Computed values

Task: estimate the r²SCAN result for SrB12H12 (P31c).
Answer: C11 36.9 GPa, C12 16.6 GPa, C13 11.2 GPa, C33 43.8 GPa, C44 12.6 GPa and C15 -1.4 GPa

Q: What does r2SCAN+rVV10 give for BaSnP2Se8 (P-3)?
A: The avg. on-site spring constant k of Ba is 30 N/m, the avg. on-site spring constant k of Sn is 125 N/m, the avg. on-site spring constant k of P is 260 N/m and the avg. on-site spring constant k of Se is 107 N/m.

Task: estimate the r2SCAN+rVV10 result for PaBr4 (I41/amd) (remark: has imaginary modes; without LO-TO splitting).
Answer: top zone-centre optical mode 203 1/cm

Q: What does r2SCAN+rVV10 give for Y2SeS2 (Immm, No. 71)?
A: The theoretical E_g (direct) is 2.56 eV.

Task: estimate the r2SCAN+rVV10 result for Ca3As2P (P-62m, No. 189) (temperature: 600 K).
Answer: single-grain lattice thermal conductivity κ_l (a axis, 100 nm grain) 1.6 W/mK, b-axis κ_ph within one 100 nm crystallite 1.6 W/mK and intragranular κ_lat along the c axis (grain size 100 nm) 2.0 W/mK

Q: What does r²SCAN give for YbAlO3 (Pnma, No. 62) (temperature: 600 K)?
A: The frequency at which the normalised accumulated lattice thermal conductivity for 100 nm crystallites reaches 50% is 83 1/cm and the frequency at which the normalised accumulated lattice thermal conductivity for 100 nm crystallites reaches 90% is 471 1/cm.

Q: What does HSE06 with spin–orbit coupling give for p-type conduction in X1-La2SiO5 (remark: The holes are so heavy that they may hop rather than move in bands, which the calculation assumes)?
A: The Seebeck coefficient at 900 K and a carrier concentration of 1e+18 cm⁻³ is 863 μV/K, the Seebeck coefficient at 900 K and a carrier concentration of 1e+19 cm⁻³ is 664 μV/K, the Seebeck coefficient at 900 K and a carrier concentration of 1e+20 cm⁻³ is 466 μV/K and the Seebeck coefficient at 900 K and a carrier concentration of 1e+21 cm⁻³ is 266 μV/K.

Experiment gives MgAl2O4 (spinel, Fd-3m) a thermal conductivity of 14.6 W/(m K) (298 K).
Task: estimate the r²SCAN result for MgAl2O4 (P3m1, No. 156) (temperature: 300 K).
Answer: lattice contribution to the thermal conductivity 25 W/mK, lattice thermal conductivity κ_pure of isotopically pure material 26 W/mK, lattice thermal conductivity κ_L for 100 nm grains 13 W/mK, lattice contribution to the thermal diffusivity 8.7 mm²/s, C_V 2.90 MJ/(m³ K) and mode-heat-capacity-weighted average anharmonic linewidth as a percentage of frequency 0.79